formula, space group, system, functional, remark, result
β-Ga2O3, C2/m, "F on O's site next to interstitial H, charge 0, at a 3-fold site of O, C1 symmetry, local vibrational mode: the 2nd highest of 3, mainly a stretch of Ga-H", r²SCAN, -, harmonic frequency shift on replacing the defect's hydrogen with deuterium -359.8 cm⁻¹; harmonic isotopic frequency ratio ω_H/ωD (D substituted for the H atom of the defect) 1.367
oxygen-deficient Al-doped rutile TiO₂ (2 Ti-site Al and 1 O vacancy in 8 f.u.), -, "(101) film, biaxial strain ε = -2%, minimum-energy configuration among those sampled, P1, ideal rutile coordinate system", GGA-PBEsol, not checked against measurements, lattice parameter a 4.502 Å; unit cell parameter b 4.458 Å; cell length c 2.964 Å; volume per formula unit 29.70 Å³; maximum angular distortion of the unit cell from 90° 2.2 °
bare a-InGaZnO₄ surface, -, "surface Ga atom (bonded to H and 3 O; 1.9 Å below the adsorbate-free surface's top heavy atom) beside reacted SiH3(NMe2) (split into C2H8NSi (on O and Zn) and H (on Ga)), surface concentration Γ = 0.86 nm⁻²", PBEsol ΔSCF on r2SCAN+rVV10 geometries, "its lab check passed, but had no case like this; one small patch, and a learned potential made the glass; other products may be lower", Ga 2p3/2 core-level shift with respect to the substrate line -0.02 eV
otherwise H-covered Si(111), -, "reaction SiH2Cl2(g) → SiH2Cl* + Cl* (dissociative adsorption) at two neighbouring top atoms (bare Si and bare Si), 1.15 nm² cell", transition-state theory on RPBE//r2SCAN+rVV10, r2SCAN+rVV10 missed its lab check on barriers, log10 of the rate in s⁻¹ per unoccupied site for gas-phase reactant at 1 Torr crossing the barrier at 400 °C -0.7; log10 of the rate in s⁻¹ per unoccupied site for gas-phase reactant at 1 Torr crossing the barrier at 600 °C -0.2; log10 of the rate in s⁻¹ per unoccupied site for gas-phase reactant at 1 Torr crossing the barrier at 800 °C 0.2; log10 of the rate in s⁻¹ per unoccupied site for gas-phase reactant at 1 Torr crossing the barrier at 1000 °C 0.5
bare Mo(110) slab, -, "acetylacetone (enol) adsorbed, 1.12 nm² periodic slab model", RPBE//r2SCAN+rVV10, not checked against measurements, ΔE_ads for the molecularly adsorbed state (negative = stable) -0.61 eV
Pt substituting for one Pd atom at a depth of 4.5 Å in Pd(111), -, -, r2SCAN+rVV10 on rescaled rev-vdW-DF2 geometries, the same calculation in rev-vdW-DF2 missed its lab check on pure metals, Pt_Pd defect formation energy with chemical potentials from solid Pt and solid Pd -0.11 eV
zinc-blende GaAs, F-43m, "K on Ga's site, charge -2, K relaxed off the site, no free-carrier scattering, 1e20 defects/cm³", r2SCAN + T-matrix and Boltzmann transport, "this method missed its lab check on dopants that give free carriers; the defect's scattering is probably a little low; rough, as an atom is too loosely held to be harmonic", phonon thermal conductivity at room temperature with mean free paths limited to 20 nm by boundary scattering 4.74 W/mK; phonon thermal conductivity at room temperature with mean free paths limited to 100 nm by boundary scattering 7.86 W/mK; phonon thermal conductivity at room temperature with mean free paths limited to 1000 nm by boundary scattering 11.0 W/mK
amorphous In-Ga oxide (In:Ga = 1:2), -, "O atom (bonded to 1 In and 2 Ga; 3.63 Å from the defect) at interstitial H (charge +1; as a hydroxyl; nearest metals Ga at 2.4 Å, In at 2.5 Å, Ga at 2.6 Å, In at 2.7 Å and Ga at 2.8 Å)", HSE06 on r2SCAN geometries, such values missed their lab check; a learned potential made the glass, C_Q (e²qQ/h) of ¹⁷O 5.60 MHz
a Si dangling bond (backed by three O) near the interface of SiO2 on Si(110) (model 2), -, "3.5 Å into the amorphous SiO2 from interface 1, total charge 0, reaction: Si• + H2 → Si-H + H", RPBE, one path at one site in one model; the same calculation in HSE06 missed its lab check, forward activation energy 0.75 eV; backward barrier 0.18 eV; reaction energy (negative = exothermic) 0.58 eV
cubic indium monoarsenide, F4̄3m, "substitutional Fe on the In site, charge state 0, 5 unpaired spins, defect concentration 1e20 cm⁻³", r2SCAN + T-matrix and Boltzmann transport, this method missed its lab check; leaves out scattering by the defect's spin or reorientation; the host's gap nearly or wholly closes in this functional, average phonon-defect scattering rate at 0.5 THz 0.049 ns⁻¹; average phonon-defect scattering rate at 1 THz 1.4 ns⁻¹; average phonon-defect scattering rate at 1.5 THz 15 ns⁻¹; average phonon-defect scattering rate at 2 THz 59 ns⁻¹
the gas-phase reaction Cr(CO)5(PMe3) → Cr(CO)4(PMe3) + CO, -, -, a collision-limit estimate on ωB97M(2)//PBE0-D3(BJ), not checked against measurements, common logarithm of an upper bound on the high-pressure-limit rate constant in s⁻¹ at 200 °C -3.4; common logarithm of an upper bound on the high-pressure-limit rate constant in s⁻¹ at 300 °C 0.3; common logarithm of an upper bound on the high-pressure-limit rate constant in s⁻¹ at 400 °C 2.9
fragmentation of surface-bound Mo(NH)Br₂ into surface-bound MoBr₂ and NH on the (001) face of beta-Mo₂N terminated by molybdenum and nitrogen, -, -, harmonic transition-state theory on RPBE//rev-vdW-DF2, the saddle has no imaginary mode on a rigid slab, "log10 of the rate constant of the forward reaction in s⁻¹ at 200 °C 4.9; log10 of the rate constant of the forward reaction in s⁻¹ at 300 °C 6.4; log10 of the rate constant of the forward reaction in s⁻¹ at 400 °C 7.5; log10 of the site-normalized backward rate constant in s⁻¹ at unit coverages, 300 °C 3.9"
orthorhombic LaNi₅P₃, Cmcm, "structure optimized with r2SCAN, axes chosen so that b > c > a", r2SCAN with spin–orbit coupling + Boltzmann transport with a constant mean free path, the same calculation in r2SCAN missed its lab check, "normal Hall coefficient at 295 K (low field along a, negative for n-type conduction) 2.30 ×10⁻¹⁰ m³/C; ordinary RH at 295 K (H ∥ b, low-field limit, negative if electron-like) 0.210 ×10⁻¹⁰ m³/C; low-field ordinary Hall coeff. (295 K, B ∥ c, n-type negative) 1.86 ×10⁻¹⁰ m³/C; ordinary ⟨RH⟩ (295 K, B → 0, orientation average) 1.46 ×10⁻¹⁰ m³/C"
Al_Ga with added F near the a-Al₂O₃/a-InGaZnO₄ interface, -, 0.4 angstroms inside the InGaZnO₄ (amorphous) from interface 1, r²SCAN, one site in one model; includes a wider rearrangement of the stack; not checked against measurements, "Eb(F) at constant q = 0 (vs. free F atom, Eb > 0 means bound) 2.28 eV; Eb(F) at EF = EV of a-InGaZnO₄ (vs. free F atom, Eb > 0 means bound) 3.28 eV; fluorine binding energy (positive when bound, relative to the free atom) for a midgap Fermi level in amorphous InGaZnO₄ 2.85 eV; F binding energy with EF at the conduction band edge of a-InGaZnO₄ (free-atom reference, positive = bound) 3.61 eV"
substitutional F on the O site in amorphous Ga-Zn-O (Ga:Zn = 2:1), -, O site originally coordinated by two Ga at 1.81 and 1.88 Å and one Zn at 1.99 Å, HISS, a learned potential made the glass; not checked against measurements; one site in one model, "V_O filling energy per ½F₂ (charge 0 vacant, +1 occupied, εF at the CBM, negative if energy is released) -3.54 eV; V_O filling energy per ½F₂ (charge +2 vacant, +1 occupied, εF at the CBM, negative if energy is released) -4.35 eV"
"dissociative electron ionisation of an isolated SnHF₂ molecule into SnF₂⁺, atomic hydrogen and 2 outgoing electrons", -, -, ωB97M-V//ωB97X-D3(BJ), not checked against measurements, thermochemical threshold at 0 K 11.86 eV